According to GGA-PBE, SiGe5N8 [Pm] (+1.6% biaxial strain in the (001) plane, other dimensions held) (remark: doubtful) has a hole mass (harmonic mean over directions) of 1.698 m_e.
At the DFT-LDA level, Na4Cl3Br [Pmmm] (remark: doubtful) shows a hole mass (harmonic mean over directions) of 0.805 m_e.
According to GGA-PBEsol, monoclinic Al2 B3 Ga1 N6 [Cm] (uniaxial strain ε = -3% along [100]) has a hole mass (harmonic mean over directions) of 0.896 m_e, an energy relative to the unstrained cell of 10.72 meV/atom and a uniaxial stress, positive in tension of -14.02 GPa.
According to GGA-PBEsol, monoclinic Na6 O8 Si1 W1 [P2] ((100) in-plane biaxial strain of -0.5%) (remark: doubtful) has a hole mass (harmonic mean over directions) of 2.922 m_e.
At the rev-vdW-DF2 level, orthorhombic As1 O4 P1 [Pnma] ((100) in-plane biaxial strain of -3%) (remark: doubtful) shows a hole mass (harmonic mean over directions) of 3.125 m_e.
According to GGA-PBEsol, hexagonal C2 Si1 Zr1 [P6_3mc] ((0001) in-plane biaxial strain of -1%) has a hole mass (harmonic mean over directions) of 0.632 m_e, an energy relative to the unstrained cell of 2.855 meV/atom and a mean in-plane stress, positive in tension of -3.426 GPa.
According to mBJ, trigonal La1 O3 Sc1 [P-3m1] (at the lattice parameters of LaYO3) has a hole mass (harmonic mean over directions) of 3.572 m_e.
According to GGA-PBEsol, monoclinic Mg1 O3 Zn2 [Cc] (uniaxial ε_[001] = -4.5%, ε⊥ = 0) has a hole mass (harmonic mean over directions) of 0.782 m_e, an energy relative to the unstrained cell of 15.15 meV/atom and a uniaxial stress, positive in tension of -8.821 GPa.
According to GGA-PBEsol, cubic Ba2 O6 Pa1 Y1 [Fm-3m] has a hole mass (harmonic mean over directions) of 0.987 m_e.
At the GGA-PBEsol level, rhombohedral As1 C1 Ca1 N1 [R3m] shows a hole mass (harmonic mean over directions) of 0.361 m_e.
At the PBEsol+D3(BJ) level, 8H-ZnS ((0001) in-plane biaxial strain of +1%) shows a hole mass (harmonic mean over directions) of 0.399 m_e. In the lab, unstrained ZnS (phase not stated) shows a hole mass of 0.58 m_e.
According to DFT-LDA, orthorhombic ordered Sn0.5Ge0.5N [Ima2] ((001) in-plane biaxial strain of -0.75%) has a hole mass (harmonic mean over directions) of 0.616 m_e.
According to GGA-PBEsol, orthorhombic F12 Sr2 Ta1 Y1 [C222] (remark: doubtful) has a hole mass (harmonic mean over directions) of 5.181 m_e.
According to r²SCAN, orthorhombic Al2 As1 Ga4 P5 [Pmm2] (uniaxial ε_[010] = -1.5%, ε⊥ = 0) has a hole mass (harmonic mean over directions) of 0.262 m_e.
According to rSCAN, Ga3Al3P5As [P3m1] has a hole mass (harmonic mean over directions) of 0.365 m_e.
At the r²SCAN level, monoclinic ordered CdTe0.5Se0.5 [Cm] (uniaxial strain ε = +1.5% along [010]) shows a hole mass (harmonic mean over directions) of 0.245 m_e, an energy relative to the unstrained cell of 0.794 meV/atom and a uniaxial stress, positive in tension of 0.587 GPa.
At the GGA-PBEsol level, hexagonal Bi2 Ga1 O6 Tl1 [P-6m2] shows a hole mass (harmonic mean over directions) of 1.432 m_e.
According to GGA-PBEsol, LuAlTa2Se8 [Cm] has a hole mass (harmonic mean over directions) of 0.468 m_e.
According to GGA-PBE, ScBi2AlO6 [R3] (remark: doubtful) has a hole mass (harmonic mean over directions) of 2.040 m_e.
According to DFT-LDA, trigonal ordered Cd0.5Zn0.5Se [P-3m1] has a hole mass (harmonic mean over directions) of 0.749 m_e.
According to PBE+D3, a two-dimensional crystal of ordered In0.75Ga0.25Te0.5Se0.5 (uniaxial strain of -2% in the sheet plane, transverse to the shortest primitive vector) (remark: doubtful) has a hole mass (harmonic mean over directions) of 0.245 m_e.
At the r²SCAN+D3(BJ)-ATM level, Ta2Mo2O11 [R-3m] (remark: doubtful) shows a hole mass (harmonic mean over directions) of 2.289 m_e.
According to GGA-PBEsol, Hf3Si3N8 [P-6] (on the lattice of Ge3Si3N8) has a hole mass (harmonic mean over directions) of 0.737 m_e.
According to GGA-PBEsol, monoclinic ordered Ga2.5Al0.5NP2 [Cm] (remark: doubtful: the gap is so narrow that the bands may be inverted) has a hole mass (harmonic mean over directions) of 0.264 m_e.